crystal	symmetry	system	functional	remark	result
CaF₂	Fm3̄m	CaF2 prototype, tensile axis ∥ [111], all other σij = 0	r²SCAN	past the first instability in r2SCAN	transverse strain (along [1-10], at 12.5% tensile strain) -3.4 %; transverse strain (along [1-10], at 15% tensile strain) -3.9 %; transverse strain (along [1-10], at 17.5% tensile strain) -4.3 %; transverse strain (along [1-10], at 20% tensile strain) -4.7 %
Ge	Fd3̄m	compressed along the [100] axis, cell otherwise free to relax	r²SCAN	-	transverse strain (along [010], at 0.8% compressive strain) 0.2 %; transverse strain (along [010], at 2% compressive strain) 0.5 %; transverse strain (along [010], at 4% compressive strain) 1.1 %; transverse strain (along [010], at 6% compressive strain) 1.8 %; transverse strain (along [010], at 8% compressive strain) 2.5 %; transverse strain (along [010], at 10% compressive strain) 3.3 %